r²SCAN predicts that PbBi₂S₄ in R3̄m has a net spin moment of 0.00 μB per atom.
r2SCAN+U predicts that NaVO2 in R-3m (remark: the magnetic order is undecided) has a net spin moment of 0.00 μB per atom.